* ZrSeTe [Cm, no. 8], ultrathin sheet, 2 layers: r2SCAN+D3(BJ) cleaving energy 0.36 J m⁻²
* LaY₄Al₅(101) surface [P4/mmm, no. 123], 10.6 Å film: r2SCAN+SOC N(E) within ~0.2 eV of E_F 0.652 states/eV per atom
* YScGa₂N₄ [P2/m, no. 10], neutral Y vacancy (V_Y), 32-atom cell: MS-B86bl net magnetic moment of the simulation cell (spin only) 3 μB, maximum site-projected spin moment 0.296 μB
* La2AlSi [Amm2], (010) surface, 9.0 Å film: HISS+SOC N(E) within ~0.2 eV of E_F 0.724 states/eV per atom
* NpSi [Cmcm, no. 63]: HISS calculated bandgap 0.00 eV
* NaAcTe₂(112̄0) surface [R3̄m, no. 166], 7.1 Å film: HSE06 calculated bandgap 1.80 eV
* RuCo4Cu9 [P-6m2]: LDA N(E) within ~0.4 eV of E_F 0.899 states/eV per atom, spin polarisation near the Fermi level -45.70 %, maximum site-projected spin moment 1.415 μB
* VPt₉Pd₂ [P4/mmm, no. 123], substitutional Cr on the vanadium site (Cr_V), 1 in 4: PBEsol N(E) within ~0.4 eV of E_F 1.272 states/eV per atom, spin polarisation near the Fermi level 7.29 %, maximum site-projected spin moment 2.643 μB
* SrCaZr₂O₆ [Pmn2₁, no. 31]: PBEsol median optical excitation energy 7.981 eV, enthalpy of mixing ΔH_mix from the Pnma end members SrZrO₃ and CaZrO₃ 7.423 meV atom⁻¹
* HfZrTi₄N₆ [P3m1, no. 156], neutral Zr vacancy (V_Zr), 48-atom cell: r²SCAN N(E) within ~0.4 eV of E_F 0.374 states/eV per atom
* BaY₃Ru(001) surface [Pmma, no. 51], 6.6 Å film: BLYP (remark: doubtful: it includes the strain energy of another functional's geometry) surface energy σ 0.53 J m⁻²
* LaCoC [P2₁/c, no. 14]: LDA N(E) within ~0.4 eV of E_F 0.544 states/eV per atom